MnFePdNi9 (space group Amm2) | PET-OMat-S (machine-learned potential) (remark: without LO-TO splitting) | highest-frequency Γ mode without LO–TO splitting 278 1/cm
ordered Sn<sub>0.25</sub>Si<sub>0.75</sub>O<sub>2</sub> (space group C2/m) | PBE (remark: without LO-TO splitting) | highest-frequency Γ mode without LO–TO splitting 847 1/cm
PdPtNi6 (space group Pmm2) | EAM (force field) (remark: without LO-TO splitting) | highest-frequency Γ mode without LO–TO splitting 285 1/cm
Mg4ZnS2Te3 (space group R3m) | PET-OMat-S (machine-learned potential) (remark: without LO-TO splitting) | highest-frequency Γ mode without LO–TO splitting 358 1/cm
ordered HgSe<sub>0.5</sub>Te<sub>0.5</sub> (space group R3m) | PET-OMat-S (machine-learned potential) (remark: without LO-TO splitting) | highest-frequency Γ mode without LO–TO splitting 147 1/cm
I<sub>3</sub>P (space group P6<sub>3</sub>) | rev-vdW-DF2 (remark: without LO-TO splitting) | highest-frequency Γ mode without LO–TO splitting 282 1/cm
Cs2LiAlH6 (space group Fm-3m) | SevenNet-l3i5 (machine-learned potential) (remark: without LO-TO splitting) | highest-frequency Γ mode without LO–TO splitting 1300 1/cm
Sc<sub>2</sub>Se<sub>2</sub>Te, sheet | PBEsol (remark: without LO-TO splitting) | highest-frequency Γ mode without LO–TO splitting 277 1/cm
Cu<sub>6</sub>NiPt (space group Fm-3m) | PBE (remark: without LO-TO splitting) | highest-frequency Γ mode without LO–TO splitting 256 1/cm
O<sub>3</sub>PbSn (space group Amm2) | PBE (remark: without LO-TO splitting) | highest-frequency Γ mode without LO–TO splitting 607 1/cm
ordered Ge<sub>0.75</sub>Si<sub>0.25</sub> (space group P6<sub>3</sub>mc), under +4.5% shear between [0001] and [1-100] | PBEsol (remark: without LO-TO splitting) | highest-frequency Γ mode without LO–TO splitting 394 1/cm
Mo<sub>3</sub>N<sub>4</sub>Ta<sub>3</sub> (space group P4mm), [110] axis strained by +1%, remaining dimensions unchanged | PBE (remark: without LO-TO splitting) | highest-frequency Γ mode without LO–TO splitting 587 1/cm
Hf2ZrTiO8 (space group P-42m), -1.5% biaxial strain in the (001) plane | PBEsol (remark: without LO-TO splitting) | highest-frequency Γ mode without LO–TO splitting 742 1/cm
PtRu (space group P4/mmm), (001) biaxial strain, ε = +1.6% | PET-OMAD-S (machine-learned potential) (remark: without LO-TO splitting) | highest-frequency Γ mode without LO–TO splitting 197 1/cm
ReSeTe, sheet, on the lattice of WSeTe | PBEsol (remark: without LO-TO splitting) | highest-frequency Γ mode without LO–TO splitting 262 1/cm
WC-type NNb, [0001] axis strained by +1%, remaining dimensions unchanged | MACE-MPA-0 (machine-learned potential) (remark: without LO-TO splitting) | highest-frequency Γ mode without LO–TO splitting 531 1/cm